Simulation summary

compound & symmetry & functional & volume [Å³ per atom] \\
\hline
rubidium thallium zinc bromide RbTlZn$_{2}$Br$_{6}$ & C2/c & r²SCAN+rVV10 & 35.1 \\